When the (100) surface of V7Ru in I4/mmm, #139 (film thickness 10.5 Å) is calculated with HSE06, the WF is 4.83 eV.
When the (100) surface of YTaAl in P4/nmm, #129 (film thickness 10.1 Å) is calculated with r²SCAN, the WF is 3.53 eV.
When the (10-11) surface of Ti3Al in P63/mmc (6.7 Å film) is calculated with HSE06, the WF is 4.04 eV.
We ran PBEsol on the (110) surface of La2YNi in Pnma, #62 (film thickness 8.6 Å) and found that its WF is 2.93 eV.
We ran mBEEF on a thin (311)-oriented layer of gold dialuminide (thickness t ≈ 13 Å) and found that its WF is 4.83 eV.
When the (001) surface of Si3C in Cmcm, #63 (film thickness 5.0 Å) is calculated with MS-PBEl, the WF is 4.73 eV.
When the (100) surface of FeGaAl in I4mm (12.1 Å film) is calculated with MGGAC, the WF is 4.25 eV.
When the (001) surface of PdAuBi4 in P21/c, #14 (film thickness 10.2 Å) is calculated with r²SCAN+SOC, the WF is 4.03 eV.